Computed values

Crystal  Space group  Case  Theory  Remark  Shortest center-to-vertex distance in the U coordination polyhedron [Å]  Longest U bond length in the first coordination shell [Å]
Sr₂UCu₂S₅  C2/m, No. 12  -  PBEsol  -  2.645  2.708
Cs2UO2Cl4  C2/m  +2.25% biaxial strain in the (001) plane  r²SCAN  doubtful: two programs disagree under PBEsol  1.779  1.779